crystal, space group, case, method, result
TaRu2Al, P4/mmm, "ε_[100] = -1.5%, uniaxial", DFT (PBE), length of lattice vector c 6.117 Å; volumetric mass density 11.58 g cm⁻³; avg. NN distance rNN 2.664 Å; min. Ru–1NN distance 2.654 Å; longest Ru bond length in the first coordination shell 3.130 Å; average strain perpendicular to the loading direction 0.390 %
Mn2SbBr, R3m, -, DFT (LDA), ΔHf 0.04 eV/atom
Hf2ZrO6, P-3m1, -, MACE-MPA-0+D3(BJ) (machine-learned potential), average volume per atom 10.9 A^3/atom
GaAl2, P-3m1, +2.4% biaxial strain in the (0001) plane, PET-OMat-S (machine-learned potential), energy difference ΔE with respect to the unstrained lattice 4.422 meV/atom; average in-plane stress (σxx + σyy)/2 (tensile > 0) 1.693 GPa